Calculated properties

Al4SnSiTe2 (I-4), biaxially strained by +2% in the (001) plane, cell otherwise fixed | PBEsol | strain energy: 7.392 meV/atom | average in-plane normal stress (+ tensile, − compressive): 2.083 GPa
Mn3Pt4Ni4 (Immm), (001) in-plane biaxial strain of -1.5% | SevenNet-l3i5 (machine-learned potential) (remark: not the ground state; doubtful: it relaxed to a cell whose proportions differ from the given one's by over 8%) | strain energy: 4.625 meV/atom | average in-plane normal stress (+ tensile, − compressive): -3.674 GPa
BaCd2P2 (P-3m1), -3% biaxial strain in the (11-20) plane | PET-OMAD-S (machine-learned potential) | strain energy: 16.07 meV/atom | average in-plane normal stress (+ tensile, − compressive): -3.697 GPa
Ta4VMn5 (P4/mmm), (001) in-plane biaxial strain of -1% | PET-OMat-S (machine-learned potential) | strain energy: 4.169 meV/atom | average in-plane normal stress (+ tensile, − compressive): -4.867 GPa
In5GaN2As4 (Cm), (010) in-plane biaxial strain of -1% | GAM | strain energy: 1.772 meV/atom | average in-plane normal stress (+ tensile, − compressive): -1.004 GPa
TcPt3O6 (Cmmm), -3% biaxial strain in the (010) plane | PET-MAD-S 1.6 (machine-learned potential) (remark: doubtful: it relaxed to a cell whose proportions differ from the given one's by over 8%) | strain energy: 22.33 meV/atom | average in-plane normal stress (+ tensile, − compressive): -10.40 GPa
CdAl2SnO6 (P-3m1), +2% biaxial strain in the (0001) plane, other dimensions held | MACE-MPA-0+D3(BJ) (machine-learned potential) | strain energy: 10.10 meV/atom | average in-plane normal stress (+ tensile, − compressive): 6.605 GPa
α-MoO3 (Pnma), biaxially strained by +1.6% in the (100) plane, cell otherwise fixed | r2SCAN+rVV10 | strain energy: 4.606 meV/atom | average in-plane normal stress (+ tensile, − compressive): 4.003 GPa